Simulation summary

When PtPdZr10 (C2/m, #12) is calculated with HSE06, the D(E) averaged from about 0.4 eV below to about 0.4 eV above EF is 0.881 states/eV per atom.

When SnLa4Se3 (I4/mmm, #139) is calculated with AM05 (remark: doubtful: it includes the strain energy of another functional's geometry), the ΔEf is -1.72 eV per atom.

We ran r2SCAN on CrB-type MoB (uniaxial strain ∥ [010]: +0.8%) and found that its first-shell B bond distance (max.) is 1.845 Å and its mean ε_trans is -0.224 %.

We ran HSE06 on Bi3SbO2S4 (Cm, #8) (6 GPa) and found that its computed band gap is 1.57 eV.

When Al3CuP2S2 (P-4m2, #115) is calculated with r2SCAN, the bulk modulus K is 89 GPa.

We ran AM05 on PdCoSi (P4/nmm, #129) and found that its 589 nm reflectivity is 48.22 %, its refractive index at a wavelength of 589 nm is 3.965, its imaginary refractive index (589 nm) is 2.445, its refractive index at a wavelength of 193 nm is 1.730 and its imaginary refractive index (193 nm) is 1.899.

When Ru3Mo2 (P3m1, #156) (4 GPa) is calculated with r2SCAN, the lattice constant a is 2.733 Å, the lattice parameter c is 22.00 Å, the density is 11.55 g/cm^3, the mean NN distance is 2.673 Å, the minimum first-shell distance around Ru is 2.639 Å and the first-shell Ru bond distance (max.) is 2.733 Å.

We ran vdW-DF-cx on Pb2La4O (I4/mmm, #139) (uniaxial strain ∥ [100]: -3.6%) and found that its computed band gap is 0.00 eV.

When AgAlSe2O8 (C2/m) is calculated with HSE06, the effective mass of electrons is 0.46 m0.

We ran WC on CsCl-type CaO (4 GPa) (remark: doubtful: the pseudopotential, basis or grid may have caused an error) and found that its effective mass of electrons is 0.57 m0. Measurements on CaO (phase not stated) at ambient pressure find an electron mass of 0.5 m_e (700 K, Hall mobility).

We ran HSE06 on Sn3MgO4 (P4mm, #99) and found that its computed band gap is 0.87 eV.

When AuAgC4P4 (P2/c) is calculated with PBEsol, the ΔEf is 1.29 eV per atom.

We ran r2SCAN on Zn3Hg2MgTe6 (Pmm2, #25) (1 GPa) and found that its V/N is 31.0 Å³ per atom.

When ordered Hg0.2Zn0.4Cd0.4S0.2Te0.8 (P1, #1) is calculated with HSE06, the computed band gap is 1.38 eV.

We ran r2SCAN on WTiRb2N4 (I-4, #82) ((001)-plane biaxial strain: +2%) and found that its computed direct gap Eg,dir is 2.087 eV.

When Y2SiWO8 (I-4, #82) is calculated with RS-DDH, the computed band gap is 4.99 eV.